First-principles data

amorphous Ga-Zn oxide (Ga:Zn = 5:1), Ga atom (bonded to 4 O at 1.81 to 1.88 Å) (the 3rd highest in coupling of 4 such), defect-free, quenched sample 6
functional: HSE06 on r2SCAN geometries
remark: such values missed their lab check; a learned potential made the glass
quadrupole coupling C_Q of ⁷¹Ga: 13.9 MHz

a-InGaO (In:Ga = 1:5), Ga atom (bonded to 4 O; to 5 O without the defect; 2.27 Å from the defect) at an O vacancy (charge +2; the missing O was bonded to 3 Ga; nearest metals Ga at 1.8 Å, Ga at 2.0 Å, Ga at 2.3 Å, Ga at 2.5 Å and Ga at 3.2 Å)
functional: LAK on r2SCAN geometries
remark: such values missed their lab check; a learned potential made the glass; includes a lasting rearrangement of the glass
quadrupole coupling C_Q of ⁷¹Ga: 12.3 MHz

a-GaZnO (Ga:Zn = 2:1), Ga atom (bonded to 4 O; 3.07 Å from the defect) at interstitial H (charge -1; as a hydroxyl; nearest metals Ga at 2.5 Å, Ga at 2.7 Å, Ga at 3.1 Å, Ga at 3.3 Å and Ga at 3.3 Å)
functional: LAK on r2SCAN geometries
remark: such values missed their lab check; a learned potential made the glass; metals trap two of the electrons; includes a lasting rearrangement of the glass
quadrupole coupling C_Q of ⁷¹Ga: 15.4 MHz

amorphous In-Ga-Zn-O (In:Ga:Zn = 1:4:1), Ga atom (bonded to 3 O and 1 H; to 4 O without the defect; 1.76 Å from the defect) at an O vacancy holding one H (charge +1; as H on metal; the missing O was bonded to 1 In and 2 Ga; nearest metals Ga at 1.8 Å, Ga at 1.9 Å, In at 2.4 Å, Ga at 3.2 Å and Ga at 3.5 Å)
functional: HSE06 on r2SCAN geometries
remark: such values missed their lab check; a learned potential made the glass
quadrupole coupling C_Q of ⁷¹Ga: 25.3 MHz

a-InGaO (In:Ga = 1:2), Ga atom (bonded to 4 O; 3.67 Å from the defect) at interstitial H (charge -1; as H on metal; nearest metals Ga at 1.5 Å, Ga at 2.8 Å, Ga at 3.0 Å, Ga at 3.3 Å and In at 3.4 Å)
functional: r2SCAN
remark: such values missed their lab check; a learned potential made the glass; usually not the lowest form at this charge
quadrupole coupling C_Q of ⁷¹Ga: 7.8 MHz
field-gradient asymmetry η: 0.82

Ga₂O₃ in the amorphous state, Ga atom (bonded to 4 O; to 6 O without the defect; 3.90 Å from the defect) at interstitial H (charge -1; as a hydroxyl; nearest metals Ga at 2.4 Å, Ga at 2.6 Å, Ga at 2.6 Å, Ga at 2.7 Å and Ga at 2.8 Å)
functional: LAK on r2SCAN geometries
remark: such values missed their lab check; a learned potential made the glass; metals trap two of the electrons; includes a lasting rearrangement of the glass
quadrupole coupling C_Q of ⁷¹Ga: 28.1 MHz

a-InGaO (In:Ga = 1:1), Ga atom (bonded to 5 O; 2.35 Å from the defect) at interstitial H (charge -1; as a hydroxyl; nearest metals Ga at 2.3 Å, Ga at 2.5 Å, In at 2.6 Å, Ga at 2.6 Å and In at 2.9 Å)
functional: LAK on r2SCAN geometries
remark: such values missed their lab check; a learned potential made the glass; metals trap two of the electrons, and in HSE06 such forms are almost never as stable as charge +1; includes a lasting rearrangement of the glass
quadrupole coupling C_Q of ⁷¹Ga: 9.6 MHz

amorphous In-Ga-Zn-O (In:Ga:Zn = 2:3:1), Ga atom (bonded to 4 O; 3.27 Å from the defect) at an O vacancy (charge +2; the missing O was bonded to 2 In and 2 Ga; nearest metals Ga at 2.1 Å, In at 2.3 Å, Ga at 2.4 Å, In at 2.7 Å and Ga at 3.3 Å)
functional: LAK on r2SCAN geometries
remark: such values missed their lab check; a learned potential made the glass; the sign means little, as η is near 1
quadrupole coupling C_Q of ⁷¹Ga: 18.1 MHz

a-GaZnO (Ga:Zn = 1:1), Ga atom (bonded to 4 O at 1.81 to 1.87 Å) (the 3rd highest in coupling of 3 such), undefected host, quenched structure no. 8
functional: HSE06 on r2SCAN geometries
remark: such values missed their lab check; a learned potential made the glass
quadrupole coupling C_Q of ⁷¹Ga: 9.4 MHz

amorphous In-Ga-Zn-O (In:Ga:Zn = 1:2:1), Ga atom (neighbours O at 1.82, 1.87, 1.99, 2.01 and 2.03 Å; nearest metal In at 3.12 Å; 2.8 Å from the defect) at interstitial H (charge +1; as a hydroxyl; nearest metals Zn at 2.3 Å, In at 2.4 Å, Ga at 2.6 Å, In at 2.6 Å and Ga at 2.8 Å)
functional: LAK on r2SCAN geometries
remark: such values missed their lab check; a learned potential made the glass
quadrupole coupling C_Q of ⁷¹Ga: -20.7 MHz
field-gradient asymmetry η: 0.57

a-GaZnO (Ga:Zn = 1:2), Ga atom (bonded to 4 O; 3.17 Å from the defect) at interstitial H (charge -1; as H on metal; nearest metals Zn at 1.6 Å, Zn at 1.8 Å, Ga at 3.2 Å, Ga at 3.4 Å and Zn at 3.5 Å)
functional: HSE06 on r2SCAN geometries
remark: such values missed their lab check; a learned potential made the glass; usually not the lowest form at this charge; includes a lasting rearrangement of the glass
quadrupole coupling C_Q of ⁷¹Ga: 24.6 MHz